Simulation summary

formula; case; theory; remark; log10 of the rate of crossing the barrier in s⁻¹ (from the gas at 1 Torr, per free site, 100 °C); log10 of the rate of crossing the barrier in s⁻¹ (from the gas at 1 Torr, per free site, 200 °C); log10 of the rate of crossing the barrier in s⁻¹ (from the gas at 1 Torr, per free site, 300 °C); log10 of the rate of crossing the barrier in s⁻¹ (from the gas at 1 Torr, per free site, 400 °C)
α-quartz SiO2(0001) with 9.7 geminal silanol groups per nm²; reaction O-H* + InMe3 → O-InMe2* + CH4 (first ligand exchange), A = 1.44 nm² per surface cell; transition-state theory on RPBE//r2SCAN+rVV10; r2SCAN+rVV10 missed its lab check on barriers; -10.6; -8.3; -6.8; -5.8